Computed values

- Mo at the Σ5 symmetric tilt GB in bcc W with boundary plane (210) and tilt axis [001], 1.11 solute atoms per nm²: r2SCAN (remark: this method missed its lab check) lowest segregation energy E$_{seg}$,min with respect to the most stable solute site in bulk W (negative if bound) -0.23 eV